Calculations on a slab model of the monoclinic HfO2 (100) surface (P21/c, free-standing, 6 cation layers) (double-sided HF adsorption, 1 per side per 27 Å² cell) with r2SCAN+rVV10 (remark: not checked against measurements) yield a mean bond length in cation layer 1 (counted from the surface, mean of both faces) of 2.087 Å, a mean bond length in cation layer 2 (counted from the surface, mean of both faces) of 2.124 Å and a mean bond length in cation layer 3 (counted from the surface, mean of both faces) of 2.125 Å.

Calculations on a slab model of the monoclinic Hf0.5Zr0.5O2 (110) surface (P21/c, free-standing, 3 cation layers) (alternating Hf and Zr planes, bare surfaces) with r2SCAN+rVV10 (remark: not checked against measurements; it may have no barrier to the lower form; only metastable) yield a mean bond length in cation layer 1 (counted from the face with the higher vacuum level) of 2.071 Å, a mean bond length in cation layer 2 (counted from the face with the higher vacuum level) of 2.140 Å and a mean bond length in cation layer 3 (counted from the face with the higher vacuum level) of 2.049 Å.

Calculations on a free-standing ZrO2 slab (parent phase: polar orthorhombic Pca21, orientation: (001), cation layers: 2) ([001] polar axis, 1×2 in-plane cell, O²⁻ excess on the positive side and deficit on the negative side of 1 each per 53 Å² cell, sides defined by the as-cut polarization) with r2SCAN+rVV10 (remark: not checked against measurements; the film left that phase as it relaxed, and what it became depends on the search) yield a mean bond length in cation layer 1 (counted from the polarization's positive face) of 2.053 Å and a mean bond length in cation layer 2 (counted from the polarization's positive face) of 2.046 Å.